Task: estimate the r²SCAN+rVV10 result for a single Ru adatom on Cu(100) with Sb in a quarter of its top layer (remark: the adatom is metastable, as it's lower once it enters or rearranges the surface; the added element's arrangement is assumed).
Answer: nearest-neighbor Cu distance at the lowest-energy site 2.42 angstrom, vertical distance above the outermost atom of the clean surface, at the minimum-energy site 1.18 angstrom, atoms-in-molecules (AIM) charge at the lowest-energy site -0.03 e and abs(μ_spin) on the adatom (Hirshfeld, lowest site) 2.02 μ_B